DFT results

Task: estimate the ωB97M-V//ωB97X-D3(BJ) result for the gas-phase dissociation AlMe2(iPr-amd)⁻ → AlMe(iPr-amd) + CH3⁻ (iPr-amd: N,N'-diisopropylacetamidinato) (remark: not checked against measurements; the ion is at best metastable; a dipole-bound anion wouldn't show in this basis).
Answer: dissociation energy D_0 3.11 eV

Q: What does TASK on r²SCAN geometries give for Ga-site-doped GaN (P63mc, [Hg]/([Hg]+[Ga]) = 2.78%, N_Hg = 1.2×10²¹ cm⁻³) (non-SOC calculation, ordered array of neutral impurities, host at its undoped r2SCAN lattice constants) (remark: not checked against measurements; its carriers are neither clearly free nor bound)?
A: The CBM energy of the doped crystal relative to the pristine CBM, after alignment at the host cores is -0.061 eV, the unfolded spectral weight of the conduction band minimum is 98 %, the percentage contribution of mercury to the conduction band minimum (CBM) is 3.3 % and the difference in conduction band edge energy between spin channels (minority minus majority) is 0.036 eV.

Task: estimate the RPBE on r²SCAN geometries result for the point defect Na_Mo in MoP in P-6m2 (chemical-potential range limited by precipitation of the pure elements or by vacancies forming spontaneously, without other compounds as competing phases) (remark: not checked against measurements).
Answer: heat of solution of bulk sodium at the Mo-rich limit 2.63 eV and heat of solution of bulk sodium at the P-rich limit 1.38 eV

Q: What does HSE06 give for Mg on Be's site next to a vacancy of Be in wurtzite BeO in P63mc (in the lowest form on its migration path) (remark: a rival form or path lies close; not checked against measurements)?
A: The lowest principal elastic dipole moment at charge -2 and EF = Ev (positive sign: defect expands the lattice) is 10.0 eV, the intermediate principal component of the defect elastic dipole in charge state -2, Fermi energy at the valence-band maximum, positive for a defect that expands the host is 24.9 eV and the highest principal component of the elastic dipole tensor, P_max (charge state -2, Fermi level at the valence band maximum, positive for expansion of the host) is 25.0 eV.

Task: estimate the r2SCAN result for the (Si_Hf–Si_Hf) defect complex in monoclinic HfO2 (spin magnetic moments of 0 and 1 μB in charge states -2 and -3, respectively, metastable in charge state -2) (remark: a lower electronic state was found; one charge is never the lowest (negative U); the pair isn't bound at some charges; one vibration describes it poorly; one charge would lose its carrier to a band; the host also self-traps holes; such values missed their lab check).
Answer: PL FWHM (0 K, hole capture, initial charge -3) 0.40 eV

Task: estimate the r2SCAN result for the Si_Mo + O_i defect complex in Mo in Im-3m (supercell: 108 sites, separation: 2.76 Å, shared host neighbors: none, Mo neighbors of O: 5).
Answer: shortest oxygen-molybdenum distance 1.94 Å

Q: What does PBE0-D3(BJ) on r²SCAN+rVV10 geometries give for the reaction Si-O + HBr → Si-Br + H-O of one molecule with one Si-O bond in a-Si4O5N2 (at the bond with the lowest TS energy found) (remark: barely checked against measurements; a learned potential made the glass; probably about 0.2 eV too low, to judge by coupled cluster on molecules)?
A: The barrier to reaction from the molecule's energetically most favourable state beside the bond is 0.36 eV.

Task: estimate the r²SCAN on r²SCAN+rVV10 geometries result for a Ru atom (bonded to 6 C, and to 4 Ir of the surface) of intact adsorbed RuCp2 on bare Ir(111) surface (coverage = 0.98/nm2) (remark: partly dissociated, with a bond stretched by over 18%; at best metastable, as a reacted form is lower).
Answer: ground-state partial charge on Ru from Bader analysis 0.54 e, Bader charge on core-ionised Ru, counting the hole's positive charge 0.18 e and Bader electrons gained by the adsorbate upon core-hole creation (overestimates the charge transfer) 1.14